First-principles data

unsupported (111) nanosheet comprising 4 cationic layers of orthorhombic Pca21-HfO₂, 4 adsorbed H₂O per face in a 45 Å² cell, negative face given 1 H⁺ taken from the positive face, polar direction c
functional: one-shot HSE06 on r2SCAN+rVV10 orbitals and geometries
remark: not checked against measurements; some molecules are loosely bound and turn easily; sensitive to the arrangement of H; the k-mesh can miss a band edge
bulk-based EA of the positively polarized surface: 0.75 eV
EA (bulk band edge, negative polar face): -0.19 eV

unsupported 6-cation-layer ZrO₂ (100) slab cleaved from the antipolar Pbca phase, H₂O adsorbed on both surfaces at 1 per 27 Å² each, indexed to lattice parameters 10.1, 5.3 and 5.1 Å
functional: r2SCAN+rVV10
remark: not checked against measurements; sensitive to the arrangement of H; the k-mesh can miss a band edge
mean electron affinity χ of the two faces, referenced to the bulk conduction band minimum: 2.67 eV